Simulation summary

Task: estimate the SG4 result for CaMg2Sb2 [P-3m1, No. 164] (+1.5% uniaxial strain along [11-20]).
Answer: calculated smallest direct gap 1.178 eV

Task: estimate the hybrid DFT (HSE06) result for CoPdAs [F-43m, No. 216] (remark: doubtful: a missing or small moment may come from starting with too little spin, or none).
Answer: lowest optical phonon at the zone centre (negative if imaginary) 211.2 cm⁻¹

Task: estimate the DFT (r2SCAN) result for Pt4Pd6LiNi [I4/mmm, No. 139].
Answer: formation energy -0.1 eV/atom

Q: What does DFT (PBEsol) give for InSbNAs [R3m, No. 160]?
A: The formation energy is 0.3 eV/atom.